DFT results

Crystal  Space group  Case  Method  Remark  Result
La2MgO6Zr  P2_1/c  (010) surface, 5.8 Å slab  TM  -  electron affinity 2.16 eV
Mo3Ta3W2  Immm  (010) surface, 6.7 Å slab  PET-OMAD-S (machine-learned potential)  -  surface energy 3.14 J/m2
tin(II) bromide  P6_3/m  (10-11) surface, 8.1 Å slab  r2SCAN+SOC  doubtful: it includes the strain energy of another functional's geometry  surface energy 0.09 J/m2
SnGe7  C2/m  -  r2SCAN  -  lattice constant a 14.20 Å; lattice constant b 8.196 Å; lattice constant c 7.089 Å
Al4Co2NbRu3  P4mm  V_Al⁰ (site 3 of 4), 40-atom cell, chemical potentials of the pure elements  PET-OMat-S (machine-learned potential)  -  formation energy 4.20 eV
Al2Ga3InN6  P31m  P_N (next to 1 Al and 3 Ga), 1 out of 18  r2SCAN  -  lattice constant a 5.626 Å; lattice constant c 5.277 Å; mean distance from the doped site to its 4 nearest neighbours 2.227 Å; change in volume per atom 3.663 %
Mo3Ta4  R3m  (11-20) surface, 9.1 Å slab  HSE06  -  density of states within about 0.2 eV of the Fermi level 0.679 states/eV per atom
Pd5Ti3  P4/mmm  Cd_Pd (next to 5 Pd and 5 Ti), 5% Cd substitution  HSE06  -  density of states within about 0.4 eV of the Fermi level 0.463 states/eV per atom
SiSn  P-3m1  -  HSE06  -  formation energy 0.14 eV/atom
Mn3Si4  I4/mmm  Ge_Si (next to 8 Mn and 6 Si), 1 out of 20  PBEsol  -  density of states within about 0.4 eV of the Fermi level 0.599 states/eV per atom; spin polarisation near the Fermi level -21.56 %; net spin moment of the cell 3.197 μB; largest spin moment on one atom 0.565 μB
HfS4Zr  C2/c  V_Zr⁰, 36-atom cell, chemical potentials of the pure elements  r2SCAN+D3(BJ)-ATM  doubtful: it includes the strain energy of another functional's geometry  formation energy 9.21 eV
MgNiZn11  P-1  -  HISS  -  density of states within about 0.4 eV of the Fermi level 0.256 states/eV per atom